DFT results

Q: What does DFT-r2SCAN give for neutral Ptᵢ in tetragonal SrZr₂Pt₂ (I4/mmm) (25-site supercell, all Δμ = 0 relative to the elemental phases)?
A: The formation enthalpy is -0.65 eV.

Q: What does DFT-r2SCAN give for neutral V_{N} (site 4 of 4) in orthorhombic Hf₂ZrNbN₄ (Pmm2) (32 atoms per supercell)?
A: The mean radial shift ⟨Δr⟩ of the defect's first neighbours (negative if inward) is 0.005 angstrom and the largest displacement of a host atom is 0.030 angstrom.